DFT results

1. (001) Ti3W surface [Cmcm], 6.6 Å thick film: HSE12s workfunction 4.4 eV
2. FeCo3Ni8 [P-31m], (10-10) surface, 3.7 Å film: DFT (LDA) workfunction 4.4 eV
3. (11-20) Zr2Se surface [P63/mmc], 6.9 Å thick film: DFT (PBEsol) workfunction 3.6 eV
4. (10-10) AuPd2InSn2 surface [P-3m1], 11.9 Å thick film: DFT (PBEsol) workfunction 4.4 eV
5. CuInSn [R-3m], (11-20) surface, 4.5 Å film: MS0 workfunction 4.2 eV
6. (10-10) Mn2AlO6 surface [P-31m], 16.3 Å thick film: r2SCAN+rVV10 workfunction 6.4 eV
7. TiTa2Te4 [C2/m], (110) surface, 3.5 Å film: DFT (r2SCAN) workfunction 4.2 eV
8. Sr2Ir, slab model of the (110) surface, about 8 Å thick, with platinum in place of the outermost iridium: DFT (PBEsol) workfunction 2.8 eV